- near-interface C dangling bond with three Si back-bonds at SiO<sub>2</sub> on both polar faces of 4H-SiC, in model 3, 0.9 Å deep in 4H-SiC, interface 2, C-face (000-1) 4H-SiC/SiO<sub>2</sub>: DFT-HSE06 (remark: one site in one model; this method failed its lab check) ε(0/-1) − E<sub>VBM</sub>, 4H-SiC 1.82 eV